Calculated properties

* the gas-phase reaction ZnI2 → ZnI + I: a collision-limit estimate on ωB97M(2)//PBE0-D3(BJ) with Lindemann falloff (remark: not checked against measurements) log10 of the upper limit to the rate constant in s⁻¹ at 300 °C in 100 Pa of N2 -17.3
* elementary step CH2C(CH)O* + O* → CHC(CH)O* + OH* on Ru(10-15): harmonic transition-state theory on RPBE//rev-vdW-DF2 log10 k_fwd (s⁻¹ per site, unit coverages) at 200 °C -5.7, log10 k_fwd (s⁻¹ per site, unit coverages) at 300 °C -2.4, log10 k_fwd (s⁻¹ per site, unit coverages) at 400 °C 0.0, log10 of the reverse reaction rate per site in s⁻¹ at unit coverages and 300 °C 2.2
* W 5-mer on clean Si(100) reconstructed p(2×2) with buckled dimers, most stable isomer lying flat on the surface: r2SCAN+rVV10 (remark: an atom lies within the surface; the flat form isn't level) min. d(W–W), intracluster 2.49 angstrom, d_min to surface Si 2.49 angstrom, total Bader charge of the cluster 1.14 e, ms of the cluster (Hirshfeld, net) 0.0 μ_B, adhesion energy from a single-point free-cluster reference at the supported geometry (positive if bound) 15.27 eV
* Mn5Si3-type Y5Si3, at the r2SCAN equilibrium geometry: HSE06 ballistic conductance per unit area across the (0001) plane 0.200 ×10¹⁵ S/m², ballistic conductance per unit area across the (10-10) plane 0.157 ×10¹⁵ S/m², ballistic conductance per unit area across the (11-20) plane 0.157 ×10¹⁵ S/m², ballistic conductance per unit area across the (10-11) plane 0.192 ×10¹⁵ S/m²
* gaseous BiI, name: bismuth monoiodide: PBE0-D3(BJ)//ωB97X-D3(BJ) (remark: not checked against measurements) vertical ionization energy 7.79 eV, adiabatic ionization energy 7.81 eV
* alpha-quartz SiO2 (P3221), Ga on Si's site next to N on O's site, charge +1, spin 1/2, about C1 symmetry, nucleus: Si with 3 O at 1.59 to 1.63 Å and 1 N at 1.82 Å, 1.82 Å from the atom with the most spin: HSE06 (remark: the isotropic part lacks core polarization) ²⁹Si Fermi contact term 17.9 MHz, ²⁹Si anisotropic hyperfine parameter b (with A∥ = a + 2b) -1.16 MHz
* amorphous-phase InGaZnO4, H atom (of a hydroxyl; nearest O at 0.973 and 1.95 Å; its O has Zn at 2.02 Å (which has 5 O), Zn at 2.06 Å (5 O), In at 2.22 Å (6 O)) at interstitial H (charge -1; as a hydroxyl; nearest metals Zn at 2.4 Å, Zn at 2.5 Å, Ga at 2.5 Å, Ga at 2.5 Å and In at 2.8 Å): LAK on r2SCAN geometries (remark: such values missed their lab check, which had only other elements; a learned potential made the glass; metals trap two of the electrons, and in HSE06 such forms are almost never as stable as charge +1) ²H QCC (C_Q) 0.263 MHz, electric field gradient asymmetry parameter 0.04
* La3Pd4Zn4 (#71), r2SCAN-relaxed structure, a < b < c: r2SCAN + SOC + Boltzmann transport with a constant mean free path (remark: not checked against measurements) relative resistivity change in a transverse magnetic field (orbital effect, averaged over three axes, B times mean free path of 100 T nm) 3.3 %, relative resistivity change in a transverse magnetic field (orbital effect, averaged over three axes, B times mean free path of 1000 T nm) 77 %, longitudinal Lorentz-force magnetoresistance Δρ/ρ0 (three-axis mean, B × mean free path = 100 T nm) 1.4 %, longitudinal Lorentz-force magnetoresistance Δρ/ρ0 (three-axis mean, B × mean free path = 1000 T nm) 21 %
* a-Ta2O5 (4.7 OH/nm²), reaction Hf(NMe2)4 → HfC8H24N4(H2)* (in which the surface's O-H bond parts, with what it took from the surface in brackets; Hf(NMe2)4 = tetrakis(dimethylamido)hafnium) at a full inhibitor layer of trimethoxy(propyl)silane (bound by Si(nPr)(OMe)3 + H* → SiC5H13O2* + CH4O; 1.6 per nm²), in-plane cell area 1.27 nm², pressure of the gas 10 Pa: transition-state theory on optB88-vdW//r2SCAN+rVV10 (remark: not checked against measurements; from a constrained structure, not a true saddle; one patch of a glass that a learned potential made; the product can fall back, so it assumes a further step that takes 1 s; the slab has a lower form; the top may be a constrained point on the way into the layer; with estimated vibrations) log10 of the site-normalized net reaction rate in s⁻¹ at 150 °C, with competing channels neglected -8.7, log10 of the site-normalized net reaction rate in s⁻¹ at 250 °C, with competing channels neglected -10.8, log10 of the site-normalized net reaction rate in s⁻¹ at 350 °C, with competing channels neglected -12.2
* gas-phase reaction AlMe2(NHEt) → AlHMe2 + HN=CHMe: ωB97M-V//PBE0-D3(BJ) (remark: not checked against measurements) reaction enthalpy ΔHr at T = 298 K 184.0 kJ mol⁻¹, G(products) − G(reactants) at 298 K and 1 bar 136 kJ mol⁻¹, G(products) − G(reactants) at 500 K and 1 bar 102 kJ mol⁻¹, G(products) − G(reactants) at 700 K and 1 bar 68 kJ mol⁻¹
* P at the Σ3 (112)[1-10] coherent twin boundary in bcc Mo, substitutional solute on the Mo site, 2.74 atoms nm⁻²: LAK + Landauer transport (remark: the same calculation in r2SCAN missed its lab check on pure metals' clean boundaries; may not be converged) solute-induced increase in specific grain boundary resistance 0.321 fΩ m², area-specific resistance 0.997 fΩ m², average reflection probability R 53.5 %, area-normalised Landauer conductance, G/A 0.5364 ×10¹⁵ S/m²
* gaseous SnCl3(OMe)⁻, doublet, anion of: trichloro(methoxo)tin: ωB97X-D3(BJ) maximum Hirshfeld net spin (α − β) at any one chlorine centre 0.21, OCH3 group spin population (Hirshfeld) 0.04
* B-substituted wurtzite GaN (8.33% cation-site substitution), (0001) film, biaxial strain ε = 0%, one quasi-random cation arrangement in a Ga44B4N48 cell: r2SCAN+rVV10 mean Born effective charge of gallium at right angles to the c axis 2.62 e, mean Born dynamical charge of Ga along [0001] or [001] (c axis) 2.76 e, mean Born effective charge of boron at right angles to the c axis 2.37 e, mean Born dynamical charge of B along [0001] or [001] (c axis) 2.42 e, mean Born effective charge of nitrogen at right angles to the c axis -2.60 e, mean Born dynamical charge of N along [0001] or [001] (c axis) -2.73 e
* amorphous In-Ga-Zn oxide (In:Ga:Zn = 4:1:1), In atom (with a share of the trapped electrons; neighbours O at 2.12, 2.16, 2.22 and 2.35 Å; nearest metal In at 2.86 Å; 1.89 Å from the defect) at an O vacancy (charge 0; the missing O was bonded to 3 In; nearest metals In at 1.5 Å, In at 1.9 Å, In at 2.9 Å, In at 3.5 Å and In at 3.7 Å): r²SCAN (remark: such values missed their lab check, which had only other elements; a learned potential made the glass; the structure isn't a minimum in HSE06) nuclear quadrupole interaction constant C_Q(¹¹⁵In) 292 MHz, electric field gradient asymmetry parameter 0.42
* W (110), bare, bis(2,4-dimethylpentadienyl)ruthenium adsorbed, lateral cell area: 1.13 nm²: RPBE//r2SCAN+rVV10 (remark: not checked against measurements; crowded by its periodic images; the adsorbed molecule has a nearly broken bond) E_ads of the molecule (negative = bound) -1.21 eV
* Si0.5Ge0.5(100)-(2×1), with one H on each dimer atom, recoil ejection of SiH from the surface, kick 25° from the outward normal at a random open azimuth to the group SiH as a whole, which has 3 Si-Ge bonds to the surface and whose Si lies 1.47 Å below the highest atom, 1.22 nm² cell at 0 K, one trajectory after a recoil of 8.095 eV: r2SCAN molecular dynamics maximum restoring force on SiH 4.24 eV/Å, SiH displacement along the outward normal at peak force 1.02 angstrom, SiH exit angle relative to the normal as it clears the surface 59 °, lateral KE of the ejected SiH as it comes clear 0.40 eV, internal kinetic energy of SiH at the moment of escape 0.22 eV, slab kinetic energy as SiH clears the surface 0.77 eV
* c-boron monoarsenide, point defect Cr_i, defect conc. 1E20/cm³, charge 0: PBEsol (partly with r2SCAN force constants) + T-matrix and Boltzmann transport (remark: the same calculation in r2SCAN missed its lab check; from a small supercell, whose images affect the defect strongly) lattice thermal conductivity at 300 K with a boundary scattering length of 20 nm 14.8 W/m·K, lattice thermal conductivity at 300 K with a boundary scattering length of 100 nm 32.1 W/m·K, lattice thermal conductivity at 300 K with a boundary scattering length of 1000 nm 58.3 W/m·K
* zinc-blende InP (F-43m), O on P's site, neutral, 1 unpaired electron, 1e20 defects/cm³: PBEsol (partly with r2SCAN force constants) + T-matrix and Boltzmann transport (remark: the same calculation in r2SCAN missed its lab check; leaves out scattering by the defect's spin or reorientation) mean defect-induced phonon scattering rate at 0.5 THz 0.017 ns⁻¹, mean defect-induced phonon scattering rate at 1 THz 0.48 ns⁻¹, mean defect-induced phonon scattering rate at 1.5 THz 5.6 ns⁻¹, mean defect-induced phonon scattering rate at 2 THz 35 ns⁻¹, mean defect-induced phonon scattering rate at 3 THz 0.98 ns⁻¹
* amorphous In-Ga mixed oxide with a molar In-to-Ga ratio of 1:1, metal with a share of the trapped electrons at an O vacancy holding one H (charge -1; with two electrons trapped on metals): LAK on r2SCAN geometries (remark: such values missed their lab check, which had only other elements; a learned potential made the glass; some sites may ionize in a larger cell; most sites are probably less stable than at charge +1) average absolute ¹¹⁵In quadrupole coupling constant C_Q over 13 sites occupied by In 293 MHz, lower end of the range of ¹¹⁵In C_Q magnitudes at 13 indium sites 133 MHz, largest ¹¹⁵In NMR quadrupolar coupling magnitude C_Q among 13 sites where the atom in question is indium 508 MHz, 1σ width of the distribution of indium-115 quadrupolar coupling (C_Q) magnitudes over 13 In sites 113 MHz, 4-site mean of the magnitude of C_Q = eQV_zz/h for In-115 bound to 4 O 270 MHz, 4-site mean of the magnitude of C_Q = eQV_zz/h for In-115 bound to 5 O 197 MHz
* amorphous Si2N2O, reaction Si-N + NH3 → Si-NH2 + H-N of one molecule with one Si-N bond, at one 1.79 Å bond picked for a low transition state, with the attacked Si bonded to 4 N, and the leaving N to 3 Si at angles of 93° and 156° to the bond: r2SCAN+rVV10 (remark: this method missed its lab check on reaction energies; a learned potential made the glass) reaction energy relative to the gas-phase molecule and the pristine glass (negative = exothermic) -0.62 eV
* single Co atom on freestanding 1T-HfS2 monolayer with one S vacancy in the top S layer: r2SCAN+rVV10 (remark: this method missed its lab check) Eb at the lowest-energy site, relative to the free atom (positive = bound) 4.38 eV, transition-state energy for penetration relative to the free atom -2.37 eV, lowest-energy-site energy with respect to bulk cobalt 0.52 eV, energy change on moving one Co atom from the bulk to the transition state for crossing the sheet 2.52 eV, energy at the global minimum site vs. adatom on the pristine sheet -0.84 eV, relative energy of the pass-through transition state (zero: adatom on pristine sheet) 1.17 eV
* aluminium oxide (#167), cleavage along the (0001) plane, α-Al2O3 structure type, two aluminum-terminated surfaces, bulk layer spacing 0.48 Å at the cut: r2SCAN+rVV10 on r2SCAN geometries (remark: not checked against measurements) relaxed cleavage energy (sum over both faces, 1×1 cell) 4.27 J/m², unrelaxed cleavage energy (total for both faces) 8.44 J/m², critical stress σc for rigid cleavage, estimated at the r²SCAN peak-stress opening 56.2 GPa
* layered hexagonal (held flat) GaN with Y on 33.3% of the cation sites, stress-free, one quasi-random Ga32Y16N48 cell: LDA (remark: not checked against measurements) E − Ewz 233.5 meV per formula unit
* Re2Al (#139), point defect Al_Re: RPBE + dilute-defect thermodynamics with r2SCAN vibrations (remark: not checked against measurements) lg cd at thermal equilibrium, 400 °C, stoichiometric material, cd per lattice site -9.5, log₁₀ of the thermal-equilibrium defect concentration per lattice site at 400 °C for an 0.2 at.% Al excess -2.7, log₁₀ of the thermal-equilibrium defect concentration per lattice site at 400 °C for an 0.2 at.% Re excess -16.3